Computed values

According to DFT-PBEsol, Sc3In2N5(010) [Immm, #71] (t_film = 9.1 Å) has a conduction band minimum below the vacuum level of 2.82 eV. According to DFT-PBEsol, LaYSc2O6(010) [Cm, #8] (t_film = 3.4 Å) has a conduction band minimum below the vacuum level of 1.86 eV. At the HSE06@PBE level, a nanosheet of 3R-MoS2 (1L) (remark: doubtful: the step to a band edge, which was taken from another method's bands, may not hold here) shows a conduction band minimum below the vacuum level of 3.67 eV. In the lab, MoS2 (P63/mmc) shows an electron affinity of 4 eV. At the DFT-PBE level, tetragonal Sr2MgWO6(100) (t_film = 8.3 Å) shows a conduction band minimum below the vacuum level of 3.53 eV.